PBE+D3 predicts that InBSb2 (space group R3m) has an average DOS within approximately ±0.2 eV of the Fermi level of 0.172 states/eV per atom and an average vF of 4.192 10⁵ m/s.
r²SCAN predicts that CoAuSn8 (space group C222) has a V/N of 24 Å³ per atom.
LAK gives Ru3Mo (space group Imm2, orthorhombic) (under uniaxial strain of +1.5% in the [001] direction, other dimensions fixed) a calculated energy gap of 0.0 eV.
r²SCAN predicts that La2CdPb (space group Amm2) has an average vF of 1.867 10⁵ m/s.
PBE predicts that MoMn (space group R-3m) (remark: not the ground state) has a magnetic moment per atom of 0.8 μB/atom.
vdW-DF-cx gives CuSe2NbO7 (space group Cmcm, orthorhombic) a formation energy from the elements of -1.2 eV/atom.
r2SCAN+SOC predicts that Tc2ThSi2 (space group I4/mmm, tetragonal) (-1.6% biaxial strain parallel to (001)) has a V/N of 18 Å³ per atom.
LDA gives Pb2ZrSnO6 (space group R3m) (+1.6% biaxial strain in the (0001) plane) an ε⊥ (normal to the (0001) plane) of -1.353 %.
RPBE+U gives La2FeAlO6 (space group P4/mmm) (at 3 GPa) a magnetic moment per atom of 0.5 μB/atom.
PBEsol predicts that Zr2HfN3 (space group C2/m, monoclinic) (under +2.25% shear between [100] and [010]) has an average distance from each atom to its closest neighbor of 2.239 Å, a min. Hf–1NN distance of 2.224 Å and a maximum distance from Hf to its first-shell neighbors of 2.257 Å.
MACE-MPA-0 (machine-learned potential) predicts that Bi2CaO6 (space group P42/mnm, tetragonal) has a formation energy from the elements of -1.5 eV/atom.
LDA predicts that In2PdSi2 (space group P-3m1, trigonal) has an average DOS within approximately ±0.2 eV of the Fermi level of 0.342 states/eV per atom.
WC predicts that PdCo (space group P3m1, trigonal) (ISPIN = 1) (remark: doubtful: it includes the strain energy of another functional's geometry) has a ΔE vs. the FM-initialized calculation of 318.8 meV per Co atom.
PBEsol predicts that GaPO4 (space group I-4, tetragonal) has an ε(0) of 5. As measured, GaPO4 (alpha-quartz type, P3121) has a static permittivity of 6.6 (single crystal, along c, 298 K, clamped).
MACE-MPA-0 (machine-learned potential) predicts that Ga2InScN4 (space group Pm, monoclinic) (+4.5% strain applied along the [100] axis) has a strain energy per atom of 15.05 meV per atom and a σ (uniaxial, tension positive) of 8.177 GPa.
SCAN gives ZrHfSrBaO6 (space group P2/m, monoclinic) (at a pressure of 8 GPa) a V/N of 14 Å³ per atom.